Calculated properties

* ScZr3N4 (space group Pm-3m): r2SCAN meta-GGA ΔHf -2.02 eV per atom
* Bi3InS6 (space group P21/m): HSE06 hybrid DFT computed Eg 1.84 eV
* K3OBr (310) surface (space group Pm-3m): r2SCAN meta-GGA E_surf 0.32 J/m^2
* ordered TiIn0.8Al0.2 (space group P4/mmm): DFT (PBEsol) ρλ product 12.5 10⁻¹⁶ Ω m², ρ0λ along the optimal transport axis 9.3 10⁻¹⁶ Ω m², ρλ figure of merit along the least favorable axis 41.5 10⁻¹⁶ Ω m², spin polarization of the current (negative for minority spin) 0.00 %
* Mg3MnTe4 (space group P-4m2), (001) surface: r2SCAN meta-GGA E_surf 0.52 J/m^2
* sudburyite (PdSb) (space group P63/mmc): r2SCAN meta-GGA compression modulus 115 GPa
* MgBeS2 (space group I-42d), (110) surface: r2SCAN meta-GGA E_surf 0.64 J/m^2
* ordered CdTe0.8S0.2 (space group R3m): HSE06+D3 magnetic moment per atom 0.00 μB per atom